Calculated properties

gas-phase reaction GaEtCl2 → GaCl2 + Et | a collision-limit estimate on ωB97M(2)//PBE0-D3(BJ) (remark: not checked against measurements) | upper limit of log10 k∞ (k∞ in s⁻¹) at 200 °C: -14.1 | upper limit of log10 k∞ (k∞ in s⁻¹) at 300 °C: -8.2 | upper limit of log10 k∞ (k∞ in s⁻¹) at 400 °C: -4.1
Mo(110) (clean surface), MoCl5 adsorbed on a full inhibitor layer of ethanethiol (bound by EtSH → C2H5S* + ½ H2; 5.9 per nm²), less one molecule per cell,, 1.54 nm² cell, gas at 10 Pa | transition-state theory on optB88-vdW//r²SCAN+rVV10 (remark: not checked against measurements; the inhibitors move aside, over an unknown barrier; with estimated vibrations) | log₁₀ of the equilibrium fractional surface coverage of the undissociated molecule at 400 °C, reactions excluded: 0.0
amorphous mixed oxide of indium, gallium and zinc in the atomic proportions 1:1:4, O atom (neighbours Zn at 1.95 Å (which has 4 O), Zn at 1.98 Å (5 O), Zn at 2.03 Å (5 O), Zn at 2.12 Å (4 O); 2.5 Å from the defect) at interstitial H (charge 0; as H on metal; nearest metals Zn at 1.7 Å, Zn at 2.0 Å, Zn at 3.0 Å, Zn at 3.2 Å and In at 3.3 Å) | HSE06 on r²SCAN geometries (remark: a learned potential made the glass; the structure isn't a minimum in HSE06; this form is never the stable one in HSE06) | oxygen-17 isotropic hyperfine coupling (HFC): -32.7 MHz | principal value of A(¹⁷O) with the smallest magnitude: -6.2 MHz | principal ¹⁷O hyperfine coupling constant of intermediate magnitude: -6.4 MHz | ¹⁷O hyperfine tensor eigenvalue of greatest magnitude: -85.6 MHz
GaN, Pd hopping between interstitial positions, path: the lowest for long-range travel within one plane, charge +2 | HSE06 (remark: a change of spin could lower the barrier; not checked against measurements) | barrier height for migration: 0.65 eV
Hf-doped 180° (100) domain wall (Hf on the Zr site) in the polar orthorhombic Pca2_1 phase of Hf₀.₅Zr₀.₅O₂, with the tetragonal pattern reversed and the polar layers in register, cations ordered in planes that alternate along c, charge 0, defect at (0.5, 0, 0.5) of the non-polar parent's cell, one defect per 51 Å² of wall, wall moving with oxygen crossing the cation plane | LDA on r²SCAN+rVV10 geometries (remark: not checked against measurements) | activation energy for the domain wall to step through the defect (easier direction): 0.128 eV | domain-wall step barrier through the defect, harder direction: 0.147 eV | ΔE_barrier for the DW to pass the defect, overall, easier direction: 0.157 eV | maximum cumulative energy rise as the domain wall passes the defect, harder direction: 0.160 eV | domain-wall motion barrier without the defect, for the same wall area: 0.138 eV
gas-phase dissociative electron attachment e⁻ + Si(O)MeCl → SiOCl⁻ + CH3 | CCSD(T)//ωB97X-D3(BJ) (remark: not checked against measurements) | thermodynamic threshold (T = 0 K): 0.48 eV
antipolar orthorhombic (Pbca) ZrO2 with Gd on 6.25% of the cation sites and compensating vacancies on 1.56% of the O sites, clamped to the polar phase's (001) plane at +1% biaxial strain, in its own lowest orientation, one quasi-random Zr30Gd2O63 cell | HSE06 on r²SCAN+rVV10 geometries (remark: not checked against measurements; 4f levels left out) | theoretical E_gap (counting any defect levels): 5.0 eV
methyl-terminated OSG (SiCOH) with Me/Si ≈ 0.67 (Si₂₇C₁₈O₄₅H₅₄ cell), one H2O molecule | transition-state theory on r²SCAN+rVV10 (remark: not checked against measurements; the glass is a bond-switching model; may hold only below about 10^5 Pa; uncertain by an order of magnitude or more; a real film may be far more permeable; in some cells a lower path may be missing, or the top is approximate, as no saddle converged) | base-10 logarithm of the dilute-gas permeability P in mol/(m s Pa) at 25 °C, median across 5 cells: -13.3
gas-phase DI channel e⁻ + CHF₂CF₂CHF₂ → 2e⁻ + CHF₂CF₂CF₂⁺ + H, parent molecule: 1,1,2,2,3,3-hexafluoropropane | r²SCAN-D4//ωB97X-D3(BJ) | thermodynamic threshold (T = 0 K): 13.03 eV
amorphous mixed oxide of indium, gallium and zinc in the atomic proportions 4:1:1, O atom (neighbours Zn at 1.94 Å (which has 4 O), Zn at 1.95 Å (4 O), In at 2.02 Å (3 O); 2.99 Å from the defect) at an O vacancy holding one H (charge -1; as H on metal; the missing O was bonded to 3 In and 1 Ga; nearest metals In at 2.2 Å, In at 2.2 Å, Ga at 2.6 Å, In at 2.9 Å and In at 3.0 Å) | LAK ΔSCF on r²SCAN geometries (remark: not checked against measurements; a learned potential made the glass; metals trap two of the electrons, and in HSE06 such forms are almost never as stable as charge +1; includes a lasting rearrangement of the glass; without the cell's charged background, about 0.2 eV higher per unit of positive charge) | O 1s core-level binding energy shift relative to the O average in the defect-free film: -0.50 eV
lone Al atom on otherwise adsorbate-free θ-TaN(0001) with Ta as the outermost layer, unreacted with the surface | GGA-PBEsol (remark: the same calculation in r2SCAN+rVV10 missed its lab check) | E_bind vs. free atom (> 0 if bound): 4.08 eV
Ga dangling bond back-bonded to three N atoms near the Al₂O₃/Al₀.₂₅Ga₀.₇₅N(0001) interface, 0.8 Å into the Al0.25Ga0.75N from interface 1, the Ga face, (0001), of Al0.25Ga0.75N against Al2O3 | TASK (remark: one site in one model; the same calculation in HSE06 failed its lab check on Si and SiC) | Et − Ev (+1/0), Al₀.₂₅Ga₀.₇₅N: 2.52 eV | Et − Ev (0/-1), Al₀.₂₅Ga₀.₇₅N: 3.13 eV
dissociative electron attachment to gas-phase (InCl₃)2 yielding InCl₃⁻ and InCl₃ | ωB97M-V//ωB97X-D3(BJ) (remark: not checked against measurements) | thermodynamic threshold (T = 0 K): -1.12 eV
monoclinic (P21/c) ZrO2, clamped to the polar phase's (001) plane at +3% biaxial strain, in its own lowest orientation | GGA-PBEsol (remark: not checked against measurements) | shortest cell edge in the pseudocubic setting: 5.105 Å | middle pseudocubic lattice parameter: 5.202 Å | pseudocubic long-axis length: 5.415 Å
bare, unpassivated (1̄11) surface of the monoclinic polymorph of HfO₂, surface Hf atom (bonded to 6 O and H, and to C of the adsorbate; 1.5 Å below the adsorbate-free surface's top heavy atom) beside intact adsorbed HfCp(NMe2)3, coverage 0.76 per nm² | r²SCAN+rVV10 | length of the shortest hafnium–oxygen bond: 2.06 Å | longest Hf-O bond distance: 2.15 Å | d_Hf-H: 2.29 Å | Hf–C bond length to the adsorbate: 2.79 Å
Ru in P6₃/mmc, freestanding 1.71 nm (0001) film, 8 atomic layers, with 7.9 H atoms/nm² adsorbed in an ordered layer on the top face | r²SCAN (remark: this method missed its lab check on elements' work functions) | work function Φ averaged over both faces: 5.03 eV
atomic F adsorbed on Ni-terminated δ-Ni2Si(100) (axes b < a < c) | rev-vdW-DF2 (remark: this method missed its lab check on binding energies) | harmonic-oscillator adsorption free energy at 10 Pa, 200 °C: -3.72 eV | harmonic-oscillator adsorption free energy at 10 Pa, 300 °C: -3.51 eV | harmonic-oscillator adsorption free energy at 10 Pa, 400 °C: -3.31 eV
substitutional Ni on one Si site 4.1 Å below the Si-terminated NbSi₂(101̄2) surface | r²SCAN+rVV10 on rescaled rev-vdW-DF2 geometries (remark: the same calculation in rev-vdW-DF2 missed its lab check on pure metals) | E_sub (Ni replacing Si, vs. solid Si and FM solid Ni): 1.45 eV
gaseous Sc(NH2)2⁺, cation of: diamidoscandium | ωB97M-V//ωB97X-D3(BJ) | GS spin multiplicity: 1
RhSi in Pnma, O at a vacancy trap on the Si sublattice | r²SCAN+rVV10 on rescaled r²SCAN geometries (remark: not checked against measurements) | log10 of the vacancy concentration per host atom required to trap 50% of the O at 100 °C: -25.3 | log10 of the vacancy concentration per host atom required to trap 50% of the O at 400 °C: -14.2 | log10 of the vacancy concentration per host atom required to trap 50% of the O at 800 °C: -9.1
gas-phase abstraction Rh(EtCp)(chd) + H → Rh(cyclo[C(CH2CH2)CHCHCHCH])(chd) + H2, chd: 1,3-cyclohexadiene | PW6B95-D3(BJ)//ωB97X-D3(BJ) (remark: the same calculation in ωB97M-V missed its lab check on activation energies) | H(TS) − H(separated reactants) at 298 K on the doublet (S = 1/2) surface: 30.2 kJ mol⁻¹
Al(N(CH₃)₂)3(ad) + Ti(CH₃)Cl₃(ad) → Al(N(CH₃)₂)3Cl(ad) + Ti(CH₃)Cl₂(ad) on γ-TiAl(110) (Al-terminated) | harmonic transition-state theory on RPBE//rev-vdW-DF2 | log₁₀(k1/s⁻¹), forward step, per site with θ = 1 for each adsorbed reactant, T = 200 °C: 0.3 | log₁₀(k1/s⁻¹), forward step, per site with θ = 1 for each adsorbed reactant, T = 300 °C: 2.5 | log₁₀(k1/s⁻¹), forward step, per site with θ = 1 for each adsorbed reactant, T = 400 °C: 4.2
cleavage of the Si–Si bond in the Si cluster model Si(OH)₃-SiH₃ by aqueous OH⁻, 3 further explicit waters, etchant at 1 mol/L, associative path | ωB97M-V/C-PCM//B3LYP-D4 (remark: this method missed its lab check; the change with temperature is unreliable) | per-bond log10 TST rate (rate in s⁻¹) for 1 M etchant at T = 80 °C: 5.7
HfSiO4 in I41/amd, F on O's site, in its lowest form at each charge | DD-r²SCAN (remark: a doubtful state; not checked against measurements) | charge-state -1 relaxation volume, Fermi level pinned to the valence band edge: 4.7 Å^3 | relaxation volume ΔV_rel of the -1 charge state, Fermi energy at the conduction band edge: 0.8 Å^3 | linear strain dependence of the formation energy under in-plane biaxial tension on (001), defect charge -1, Fermi level pinned at the valence band edge: 2 meV/% | minimum ∂E_form/∂ε over orientations, uniaxial tension along [100] with lateral relaxation, charge state -1, Fermi level at Ev: -17 meV/% | upper limit over orientations of the formation energy vs. tensile strain slope, uniaxial stress along [100], charge -1, Fermi energy at the valence band edge: 19 meV/%
LuCu₂Si₂ in I4/mmm, r2SCAN structure | r²SCAN + SOC | ballistic-limit conductance per cross-sectional area, current crossing the (001) plane: 0.391 ×10¹⁵ S/m² | ballistic-limit conductance per cross-sectional area, current crossing the (100) plane: 0.422 ×10¹⁵ S/m² | ballistic-limit conductance per cross-sectional area, current crossing the (110) plane: 0.403 ×10¹⁵ S/m² | ballistic-limit conductance per cross-sectional area, current crossing the (101) plane: 0.422 ×10¹⁵ S/m² | ballistic-limit conductance per cross-sectional area, current crossing the (111) plane: 0.404 ×10¹⁵ S/m²
the aqueous cleavage of the Ge-O bond of GeH2(GeH3)-OH (a cluster model of germanium) by HF, 3 further explicit waters, etchant at 1 mol/L, associative path | PBE0-D3(BJ)/SMD//B3LYP-D4 (remark: this method missed its lab check; no saddle was found, so a constrained structure stands in for it) | Gibbs free energy of TS2 (Ge–O bond cleavage) relative to the separated reactants at 25 °C: 19.8 kJ mol⁻¹
α-quartz SiO₂(0001) with a geminal silanol density of 9.7 nm⁻², surface O atom (bonded to H and Si, and to Al of the adsorbate; donating an H bond to O; 0.1 Å below the adsorbate-free surface's top heavy atom) beside intact adsorbed AlMe3, coverage 0.70 per nm² | PBEsol ΔSCF on r²SCAN+rVV10 geometries (remark: its lab check passed, but had no case like this) | O 1s XPS peak position on a binding-energy scale zeroed at the adsorbate-free surface's vacuum level and calibrated with one measured line: 538.70 eV | O 1s CLS relative to the substrate component: 0.72 eV
B-Nb₂O₅ in C2/c, substitutional P on the Nb site, with the pure elements as reservoirs | rev-vdW-DF2 with HSE06 band edges (remark: not checked against measurements) | formation energy (EF = Eg/2): 4.13 eV | favored charge state for the Fermi level at the gap center: 0.00 e
ZrO₂:Ga,F (P21/c monoclinic) with 6.25% cation-site Ga and 3.12% anion-site F, stress-free, one quasi-random Zr30Ga2O62F2 cell | r²SCAN (remark: not checked against measurements) | shortest cell edge in the pseudocubic setting: 5.152 Å | middle pseudocubic lattice parameter: 5.184 Å | pseudocubic long-axis length: 5.356 Å
amorphous Si₃N₄ surface with 4.3 NH₂ nm⁻² and 4.3 NH nm⁻², methanesulfonic acid adsorbed, 1.16 nm² cell | r²SCAN+rVV10 (remark: one patch of a glass that a learned potential made; the slab has a lower form) | Δμ per cell on adsorption (positive for positive end outward): -0.83 e Å | ΔE_ZPE of adsorption: 0.00 eV | harmonic-limit adsorption entropy at 250 °C, 1 bar: -179 J/(mol K)
amorphous mixed oxide of indium, gallium and zinc in the atomic proportions 10:1:1, O atom (bonded to 3 In; 2.98 Å from the defect) at an O vacancy (charge +2; the missing O was bonded to 4 In; nearest metals In at 2.2 Å, In at 2.5 Å, In at 2.6 Å, In at 2.6 Å and In at 3.7 Å) | LAK on r²SCAN geometries (remark: such values missed their lab check; a learned potential made the glass; the sign means little, as η is near 1) | nuclear quadrupole coupling constant C_Q of ¹⁷O: -6.44 MHz
O interstitial in an amorphous Ga-Zn mixed oxide (Ga:Zn = 5:1 by moles of metal), at a site where it rests at charge 0 as a peroxide ion, with O bonded to Ga at 1.93 Å, Ga at 1.95 Å, and O bonded to Ga at 2.02 Å, Ga at 2.04 Å | r²SCAN (remark: a learned potential made the glass; not checked against measurements, and a related check on crystals missed; the RPA puts such levels lower in energy; one site in one model; includes a lasting rearrangement of the glass) | transition level (0/2-) below Ec: 1.49 eV